Compound  Case  Method  Remark  Result
bare W(110) versus amorphous Si3N4 with 4.3 F and 4.3 NH per nm²  initial uptake of tetrakis(dimethylamido)hafnium after the inhibitor aniline (100 Pa; a layer with a one-molecule gap in each cell wherever it stays), partial pressure of the precursor: 10 Pa  transition-state theory on optB88-vdW//r²SCAN+rVV10 (no better than guessing on published processes)  r2SCAN+rVV10 missed its lab check on sticking probabilities; first steps on ideal surfaces, not a film's selectivity; one patch of a glass that a learned potential made; the slab has a lower form; this approach missed its lab check on selectivity; uptake on W(110) may be too high  log10 of the uptake rate on W(110) over that on fluorinated Si3N4 (150 °C) 0.3
CsCl-structured RhAl(110) on both sides of 8 C atoms per square nanometre  stacking from bottom to top, close-packed rows parallel  r2SCAN meta-GGA  an idealized interface  net areal charge of the C from Bader (QTAIM) partitioning -6.5 e/nm²